Calculated properties

Q: What does HSE06 give for CsNa2Bi (space group Fm-3m)?
A: The calculated min. direct gap is 0.64 eV.